First-principles data

At the scalar-relativistic Hartree-Fock level, an isolated pair of neutral H and Li atoms (lowest electronic state found, head-on collision, by centre-of-mass energy) (remark: not checked against measurements) shows a distance of closest approach (at 1 eV) of 1.016 Å, a distance of closest approach (at 3 eV) of 0.889 Å, a distance of closest approach (at 10 eV) of 0.661 Å, a distance of closest approach (at 30 eV) of 0.397 Å, a distance of closest approach (at 100 eV) of 0.194 Å and a distance of closest approach (at 300 eV) of 0.0947 Å. According to r2SCAN+rVV10, Mo(CO)6 adsorbed on a full inhibitor layer of trimethoxy(propyl)silane (bound by Si(nPr)(OMe)3 → SiC5H13O2* + CH2O* + ½ H2; 2.0 per nm²), less one molecule per cell, on bare Mo(110) (1.54 nm² cell) (remark: the adsorbed molecule has taken so much charge that it has all but reacted; the inhibitors move aside, over an unknown barrier) has a shortest distance from the molecule's C to the surface's Mo of 2.11 Å, a height of the precursor's Mo above the undisturbed layer's top heavy atom of -2.8 Å and a net Bader charge of the adsorbed molecule of -3.62 e. At the r2SCAN + T-matrix and Boltzmann transport level, the Mo_{C} defect in diamond (carbon) (neutral, 2 unpaired electrons, 1e20 defects/cm³) (remark: this method missed its lab check; leaves out scattering by the defect's spin or reorientation) shows a lattice thermal conductivity at 300 K (free paths limited by boundaries to 20 nm) of 60.9 W/(m K), a lattice thermal conductivity at 300 K (free paths limited by boundaries to 100 nm) of 159 W/(m K) and a lattice thermal conductivity at 300 K (free paths limited by boundaries to 1000 nm) of 289 W/(m K). At the HSE06 level, the Li_{Ga}–Li_{Ga} pair in β-gallia [C2/m, monoclinic] (in its lowest form at each charge) (remark: the supercell may bias an open shell's anisotropy; not checked against measurements) shows a slope of the formation energy with tensile biaxial strain in the (001) plane (charge -1, Fermi level at the valence band top) of -224 meV/% and a slope of the formation energy with tensile strain under uniaxial stress along [100] (charge -1, Fermi level at the valence band top) of -154 meV/%. At the r2SCAN+rVV10 level, SiH3Cl adsorbed on the hydroxylated anatase TiO2 (001) surface (4.7 terminal OH nm⁻²) (coverage 0.78 per nm², intact) (remark: partly dissociated, with a bond stretched by over 18%; the real surface's reconstruction is left out) shows a net Bader charge on the adsorbate of 0.21 e and a vacuum level shift on adsorption of -0.08 eV. At the RPBE on rescaled r2SCAN geometries level, N at a vacancy trap site in palladium [Fm-3m, cubic] (N next to 5 Pd, including the vacancy's formation, N taken from N2 gas) (remark: not checked against measurements; run without spin, though r2SCAN would give the crystal moments) shows a solution energy (without zero-point energy) of 2.35 eV and a solution energy (with zero-point energy from r2SCAN) of 2.37 eV. According to r2SCAN on r2SCAN+rVV10 geometries, reacted XeF2 (split into Xe (on Zr) and 2 × F (on Zr)) on pristine monoclinic ZrO2(-111) (coverage 0.75 per nm²) (remark: other products may be lower) has a shift of the vacuum level by the adsorbate (relative to the adsorbate-free surface) of 0.38 eV. According to HISS, oxygen vacancy in amorphous mixed Ga–Zn oxide, metal ratio Ga:Zn = 1:5 (150-atom sample no. 1) (remark: a learned potential made the glass; not checked against measurements) has a long-range migration barrier from the deepest site (charge +2) of 1.58 eV.